* Ta3Ru4Sn in Pmmm: r²SCAN principal component of the electric field gradient at the tin site 5.99 ×10²¹ V/m², asymmetry parameter of the electric field gradient at Sn 0.65
* BaO2 in C2/c: r2SCAN shifted to the HSE06 gap refractive index n (λ → ∞) 1.85, optical dielectric constant 3.41, refractive index n (λ = 589 nm) 1.87, zero-frequency electronic birefringence Δn(0) 0.078, birefringence at 589 nm 0.079, Abbe number 43; vs observed: BaO2 (I4/mmm): refractive index = 1.775 (at 589 nm, middle principal value)
* AlCaZn in Pnma: r²SCAN principal component of the electric field gradient at the calcium site 1.00 ×10²¹ V/m², asymmetry parameter of the electric field gradient at Ca 0.44, magnitude of the Ca quadrupole coupling constant 0.991 MHz, highest-frequency Ca NQR line 0.208 MHz, principal component of the electric field gradient at the zinc site 2.64 ×10²¹ V/m², asymmetry parameter of the electric field gradient at Zn 0.53
* B3PuW in P2_1/m: r²SCAN DOS at E_F with SOC 0.39 per eV per atom
* AuCuPd in I4mm: r²SCAN average imaginary part of the interband relative permittivity (800–2500 nm) 26
* AgLi2Np3S8 in R3m: r²SCAN net magnetization 0.57 μB per atom
* In2O3 in R3m: HSE calculated band gap E_g 2.03 eV; vs observed: In2O3 (cubic, Ia-3): band gap = 2.8 eV
* Cl8Co2RbSc in C2/m: r2SCAN+U+rVV10 formation enthalpy -1.66 eV/atom
* Ho6O12W in R-3: r²SCAN energy separation ΔE to the next valence band 0.00 eV
* CaPd3In2 in P63/mmc: r²SCAN occupation n_4d per Pd atom 9.4, E_F-referenced center of mass of the occupied Pd 4d partial DOS -2.97 eV, occupation n_5s per In atom 1.2, E_F-referenced center of mass of the occupied In 5s partial DOS -5.78 eV, occupation n_5p per In atom 2.1, E_F-referenced center of mass of the occupied In 5p partial DOS -2.91 eV
* GeMnTb in Pnma: r²SCAN magnitude of the Ge quadrupole coupling constant 26.7 MHz, highest-frequency Ge NQR line 4.44 MHz
* Ge3Hf5P in P6_3/mcm: r²SCAN plasma energy ħω_p 3.23 eV, rms electron group velocity at E_F 4.63 ×10⁵ m/s, bulk resistivity × electron mean free path 22.5 ×10⁻¹⁶ Ω m², lowest plasma frequency ω_p 2.71 eV, largest principal value of ω_p 4.08 eV, ρ_0λ along the best axis 14.8 ×10⁻¹⁶ Ω m²
* Ni3Sb4Y3 in I-43d: HSE calculated E_g^SOC 0.00 eV
* Pt2Zn in P2/m: r²SCAN shortest Pt–Zn distance 2.60 Å
* Br12Pm7Rh in R-3: HSE (remark: 4f moments left out) maximum absolute site-projected moment within Pm spheres 0.18 μB
* AsCl3F6 in P2_1/c: r2SCAN+rVV10 energy separation ΔE to the next valence band 0.00 eV
* CrCu3Pt4 in I4/mmm: r²SCAN Cr local moment 2.93 μB
* Na2Co2B12O21 in C2/c: r2SCAN+U hole effective mass along b 24 mₑ
* S8SrTa4 in C2/m: r²SCAN formation enthalpy -1.39 eV/atom
* C10H8N2O5 in Ima2: r2SCAN+rVV10 energy above the convex hull 262 meV per atom, cohesive energy 5.16 eV/atom, crystallographic density D_x 1.66 g/cm3
* B4NiZr in Cmmm: r²SCAN N_4d(E_F) of Zr in states/(eV·Zr atom) 0.34, N_3d(E_F) of Ni in states/(eV·Ni atom) 0.72, N_2p(E_F) of B in states/(eV·B atom) 0.15
* Ca2IrZn6 in P-3m1: r²SCAN N_3d(E_F) of Ca in states/(eV·Ca atom) 0.40, N_5d(E_F) of Ir in states/(eV·Ir atom) 0.41, N_3d(E_F) of Zn in states/(eV·Zn atom) 0.008
* Ga3PtSr3 in C2/m: r²SCAN occupation n_5d per Pt atom 9.2, E_F-referenced center of mass of the occupied Pt 5d partial DOS -3.33 eV, occupation n_4s per Ga atom 1.5, E_F-referenced center of mass of the occupied Ga 4s partial DOS -5.99 eV, occupation n_4p per Ga atom 2.7, E_F-referenced center of mass of the occupied Ga 4p partial DOS -1.83 eV
* AsNiO3 in P1: r2SCAN+U shifted to the HSE06 gap refractive index n (λ → ∞) 1.95, optical dielectric constant 3.80, refractive index n (λ = 589 nm) 2.00, zero-frequency electronic birefringence Δn(0) 0.049, birefringence at 589 nm 0.058, Abbe number 29
* Cl6CsHoMg in P312: r2SCAN+rVV10 electron density-of-states effective mass 4.1 mₑ, effective density of states at the conduction band edge at 300 K 2.1e+20 cm^-3, splitting between the lowest and second-lowest conduction bands 0.15 eV, hole mass 5.1 mₑ, m_dh* 12 mₑ, N_v at 300 K 1e+21 cm^-3
* Ba2GeOZn in P2_1/m: r2SCAN+rVV10 energy separation ΔE to the next valence band 0.14 eV
* CrCu4Sn in F-43m: r²SCAN ratio of absorption cross-section to particle volume for a small sphere suspended in water at wavelengths of 400 to 700 nm 14 μm²/μm³, ratio of absorption cross-section to particle volume for a small sphere suspended in water at wavelengths of 700 to 1350 nm 3.1 μm²/μm³
* Ge3Hf3Nb2 in P6_3/mcm: r²SCAN resistivity–mean free path product along the worst axis 28.1 ×10⁻¹⁶ Ω m²
* AgPdInO4 in Imma: r2SCAN shifted to the HSE06 gap refractive index n (λ → ∞) 2.71, optical dielectric constant 7.37, refractive index n (λ = 589 nm) 3.61, zero-frequency electronic birefringence Δn(0) 0.035, birefringence at 589 nm 0.456, direct absorption edge (α = 1 μm⁻¹) 1.99 eV
* MnNiRuGe in F-43m: r²SCAN interband ε_2 at 0.5 eV 31, interband ε_2 at 0.75 eV 14, interband ε_2 at 1 eV 10, interband ε_2 at 1.25 eV 13, interband ε_2 at 1.5 eV 17, interband ε_2 at 2 eV 21
* TlIn2PuCl6 in P21/c: r2SCAN+U net magnetization 0.50 μB per atom
* Fr2PtPo2 in Immm: r2SCAN shifted to the HSE06 gap with spin–orbit coupling refractive index along the a axis at 589 nm 3.79, refractive index n_b at 589 nm 3.23, refractive index n_c at 589 nm 2.52